Simulation summary

Within DFT-r2SCAN, the (110) surface of Fe₅Sn₂B in I4/mcm is found to have a surface energy σ of 0.75 J m⁻².